First-principles data

We ran HSE06 on a Ga atom occupying a Nb lattice site in B-Nb2O5 (C2/c) (remark: a charge may not be stable) and found that its classical barrier height Eb for radiationless electron capture at defect charge -1 is 0.14 eV.